crystal & method & remark & result \\
\hline
Si_W point defect in suspended monolayer 2H-WSe2 & HSE06 & not checked against measurements & formation energy when neutral (from diamond-structure Si and bcc W) 3.76 eV \\
an adatom of Y on free-standing monolayer 2H-MoS2 & HSE06 & the same atoms are lower as another defect; not checked against measurements & formation energy when neutral (from hcp Y) 1.90 eV \\
S interstitial defect inside an unsupported 2H-WS2 monolayer with 4% in-plane biaxial tensile strain & rev-vdW-DF2 & the same atoms are lower as another defect; not checked against measurements & formation energy when neutral (from α-S) 4.41 eV; formation energy when neutral (W-rich) 5.58 eV; formation energy when neutral (S-rich) 4.41 eV \\
O interstitial within a freestanding 2H-MoSe2 monolayer & r2SCAN+rVV10 & not checked against measurements & formation energy when neutral (from O2 gas) 0.06 eV \\